Calculated properties

| Formula | Case | Functional | Remark | Result |
|---|---|---|---|---|
| slab model of the orthorhombic Pca21 ZrO<sub>2</sub> (001) surface (free-standing, 4 cation layers) | P<sub>s</sub> along c, 1 × (F⁻ adsorbed on the + face, F replacing O on the − face) per cell of area 27 Å² | r²SCAN+rVV10 | not checked against measurements | mean bond length of F bound to 2 cations (at the polarization's positive face) 2.26 Å; mean Bader charge of F bound to 2 cations (at the polarization's positive face) -0.79 e; mean bond length of O bound to 2 cations (at the polarization's positive face) 2.02 Å; mean Bader charge of O bound to 2 cations (at the polarization's positive face) -1.28 e; mean bond length of O bound to 3 cations (at the polarization's positive face) 2.17 Å; mean Bader charge of O bound to 3 cations (at the polarization's positive face) -1.26 e |
| slab model of the orthorhombic Pca21 Hf<sub>0.5</sub>Zr<sub>0.5</sub>O<sub>2</sub> (010) surface (free-standing, 6 cation layers) | polarized along c, alternating planes of hafnium and zirconium, 2 oxygen per 27 Å² of each face exchanged for 2 fluorine apiece | r²SCAN+rVV10 | not checked against measurements; it may have no barrier to the lower form; only metastable | mean bond length of F bound to 2 cations (at the surface) 2.13 Å; mean Bader charge of F bound to 2 cations (at the surface) -0.74 e; mean bond length of O bound to 4 cations (at the surface) 2.21 Å; mean Bader charge of O bound to 4 cations (at the surface) -1.33 e |